With DFT-r2SCAN, we obtain for ErNi2Si2 (I4/mmm, no. 139) a ⟨q_Bader⟩(Er) of 1.66 e, a ⟨q_Bader⟩(Ni) of -0.62 e and a ⟨q_Bader⟩(Si) of -0.21 e. Calculations on SrAl2(PO4)2F2 (P212121, no. 19) with DFT-r2SCAN yield an average Bader volume per Sr atom of 17.9 Å³, an average Bader volume per Al atom of 3.1 Å³, an average Bader volume per P atom of 2.7 Å³, an average Bader volume per O atom of 14.7 Å³ and an average Bader volume per F atom of 12.2 Å³. With r2SCAN+U+rVV10, we obtain for K6FeCl8 (Immm, no. 71) a ⟨q_Bader⟩(K) of 0.85 e, a ⟨q_Bader⟩(Fe) of 1.38 e and a ⟨q_Bader⟩(Cl) of -0.81 e. With DFT-r2SCAN, we obtain for Cu3Ga3SiSe8 (P-4, no. 81) a shear modulus G of 30.3 GPa, a modulus of elasticity of 77.5 GPa, a Poisson's ratio σ of 0.28, a mass density of 5.23 g/cm³, a bulk modulus of elasticity of 57.9 GPa and an AU of 0.80. With DFT-r2SCAN, we obtain for KBe2H5 (C2, no. 5) a me* (DOS) of 2.1 m_0, a CB effective density of states at 300 K of 7.5e+19 cm⁻³, an E_CB2 − E_CB1 of 0.59 eV, a mh of 1.1 m_0, a hole DOS effective mass of 1.1 m_0 and an effective valence band density of states (300 K) of 3.1e+19 cm⁻³. With DFT-r2SCAN, we obtain for WRh5Ga4 (P4/mmm, no. 123) an atomic volume of 13.7 Å3/atom. With DFT-r2SCAN, we obtain for CoSnSb (Pmn21) an EFG tensor eigenvalue Vzz for Co of 7.00 ×10²¹ V/m², an asymmetry parameter of the electric field gradient at Co of 0.53, a Co quadrupolar coupling constant CQ (absolute value) of 71.1 MHz, a highest ν_NQR(Co) of 14.8 MHz, an EFG tensor eigenvalue Vzz for Sn of -20.7 ×10²¹ V/m² and an asymmetry parameter of the electric field gradient at Sn of 0.21. With DFT-r2SCAN, we obtain for Ag6Al5 (Cm) a shortest Ag–Al distance of 2.71 Å.